Crystal	Symmetry	Functional	Remark	Highest zone-center phonon [cm-1]	observed
Si	P63/mmc	PBEsol	without LO-TO splitting	268	Si (Fd-3m): highest zone-centre phonon = 520 cm⁻¹ (Raman scattering)